With HSE06 hybrid DFT, we obtain for the (100) surface of SrMg2InSn [I4mm] (11.7 Å film) a calculated bandgap of 0.0 eV. Calculations on Pd8Ag5Au [C2/m] with r2SCAN meta-GGA yield a density of 11.83 g/cm^3, a nearest-neighbor distance averaged over all atoms of 2.792 Å, a unit-cell edge length a of 4.904 Å, a cell length b of 19.78 Å, a unit-cell parameter c of 4.905 Å and a lattice angle β of the conventional cell of 110.4 °.